When C14H16N2 (P2_1/c) is calculated with r2SCAN+rVV10, the gap slope with pressure is -73.4 meV/GPa, the computed gap slope with log volume is 0.94 eV, the computed least direct gap slope with log volume is 0.99 eV and the hydrostatic bulk modulus is 12.8 GPa.